Computed values

WCl4 in P21/c by r2SCAN+rVV10 -> density 4.63 g/cm3, energy relative to the most stable decomposition products 123 meV per atom, atomization energy per atom 3.72 eV per atom [experiment: WCl4 (C2/m): cohesive energy 3.76 eV per atom (heats of formation); WCl4 (orthorhombic): density 4.624 g/cm³]
MoNaK₂F₆ in Fm-3m, no. 225, bands: r2scan by constrained RPA (on r2SCAN's bands without spin) -> Hubbard parameter U of the frontier d bands in the constrained random-phase approximation 6.2 eV, Hund's exchange JH of the frontier d bands from constrained RPA 0.38 eV, U/W for the frontier d manifold in the constrained random-phase approximation 37.96, interionic electron-transfer cost normalised to the hopping-induced spread of the orbitals 46.12